Within HSE06, the Pb_Hf defect in m-hafnia (net spin 0 μB at charge 0 and 1 μB at charge -1) (remark: one charge is never the lowest (negative U)) is found to have a mass-weighted atomic displacement between the relaxed 0 and -1 charge states of 1.76 amu^½ Å and a maximum ionic displacement between the 0 and -1 charge states of 0.15 Å.